Calculations on thortveitite-type indium germanate (under +2.4% shear between [100] and [010]) with MACE-MPA-0 (machine-learned potential) yield a lowest optical phonon at the zone centre (negative if imaginary) of -35.45 cm⁻¹.
With r2SCAN+D3(BJ)-ATM, we obtain for SrCaIn4O8 [F-43m] (on the lattice of SrCaSc4O8) a lowest optical phonon at the zone centre (negative if imaginary) of 84.27 cm⁻¹, a mean electronic relative permittivity of 3.685, a long-wavelength refractive index (mean over directions) of 1.920 and a birefringence (extraordinary less ordinary index) of 0.000.
Calculations on magnesium silicon phosphide (MgSiP$_2$) [#33] with HSE yield a lowest optical phonon at the zone centre (negative if imaginary) of 97.74 cm⁻¹.
With HSE, we obtain for Y$_6$InBiO$_2$ [#225] (ε = +1% along [110], all other strain components zero) a lowest optical phonon at the zone centre (negative if imaginary) of 63.15 cm⁻¹.
With r2SCAN+D3(BJ), we obtain for ordered AuBr$_{0.5}$I$_{0.5}$ [#101] a lowest optical phonon at the zone centre (negative if imaginary) of 19.35 cm⁻¹.
Calculations on ordered NaSe$_{0.75}$S$_{0.25}$ [#156] with GGA-PBEsol yield a lowest optical phonon at the zone centre (negative if imaginary) of 43.87 cm⁻¹.
With HSE, we obtain for MnAlF5 [Immm] (+1.6% biaxial strain in the (100) plane) a lowest optical phonon at the zone centre (negative if imaginary) of 81.96 cm⁻¹.
Calculations on PbNb2O6 [C2/m] (+3% biaxial strain in the (001) plane, other dimensions held) with r²SCAN yield a lowest optical phonon at the zone centre (negative if imaginary) of 22.15 cm⁻¹.